Simulation summary

We ran r2SCAN on Cr1 Nb8 O32 Pr7 [C2] (remark: 4f moments left out; the magnetic order is undecided) and found that its largest atomic magnetic moment is 2.37 Bohr magnetons and its volume magnetization μ0M is 0.05 T.